Computed values

* monoclinic MoGd₂O₆: r²SCAN+U shear modulus 55 GPa, Young's modulus 143 GPa
* W₂Ba₂N₅ (space group P2₁/c): DFT-r2SCAN shear modulus 23 GPa, Young's modulus 59 GPa
* BeTa₂B (space group P2₁/m): DFT-r2SCAN shear modulus 191 GPa, Young's modulus 456 GPa
* Ba4AlSi3 (space group Pmm2): DFT-r2SCAN shear modulus 20 GPa, Young's modulus 49 GPa
* V5AlC2 (space group Immm): DFT-r2SCAN shear modulus 106 GPa, Young's modulus 274 GPa
* PtMg₂Ra (space group Cmcm): r²SCAN+rVV10 shear modulus 22 GPa, Young's modulus 55 GPa
* Ni₂ZrGe₃ (space group I4/mmm): DFT-r2SCAN shear modulus 77 GPa, Young's modulus 195 GPa
* OsGaO₄ (space group I4₁md): DFT-r2SCAN shear modulus 98 GPa, Young's modulus 260 GPa
* AlZn₂Pt (space group P6₃/mmc): DFT-r2SCAN shear modulus 54 GPa, Young's modulus 144 GPa
* Cr₂VC (space group Cmcm): DFT-r2SCAN shear modulus 158 GPa, Young's modulus 403 GPa
* Pd₄₈BP₁₅ (space group Cm): DFT-PBEsol shear modulus 38 GPa, Young's modulus 107 GPa
* Ti₃Ni₃Li₄Sb₂O₁₆ (space group P1): r²SCAN+U shear modulus 64 GPa, Young's modulus 163 GPa
* γ-titanium aluminide (space group P4/mmm): r²SCAN+rVV10 shear modulus 78 GPa, Young's modulus 192 GPa [experiment: TiAl (γ, P4/mmm): shear modulus 75.7 GPa (298 K), Young's modulus 170 GPa (approximate value)]
* skutterudite rhodium triantimonide: r²SCAN+rVV10 shear modulus 61 GPa, Young's modulus 152 GPa
* columbite-type zinc metavanadate: DFT-r2SCAN shear modulus 61 GPa, Young's modulus 163 GPa
* BaSrCaWO6 (space group Pc): DFT-r2SCAN shear modulus 60 GPa, Young's modulus 155 GPa
* Ga₂Ni₂₁B₆ (space group Fm3̄m): DFT-r2SCAN shear modulus 91 GPa, Young's modulus 244 GPa
* In₅Co₂Hf₄ (space group P2/m): DFT-r2SCAN shear modulus 65 GPa, Young's modulus 161 GPa
* Zr₃Mg₂O₈ (space group C2/m): DFT-r2SCAN shear modulus 40 GPa, Young's modulus 108 GPa
* NiCaRa (space group P2₁/m): r²SCAN+rVV10 shear modulus 7 GPa, Young's modulus 19 GPa
* Nb₇Zr₈ScC₁₆ (space group P1̄): DFT-r2SCAN shear modulus 195 GPa, Young's modulus 469 GPa
* GaHgSbTe (space group Pmm2): r²SCAN+rVV10 shear modulus 19 GPa, Young's modulus 51 GPa
* CaAgF3 (space group R3c): DFT-r2SCAN shear modulus 17 GPa, Young's modulus 46 GPa
* NaW2O6 (space group Fm-3m): DFT-r2SCAN shear modulus 131 GPa, Young's modulus 333 GPa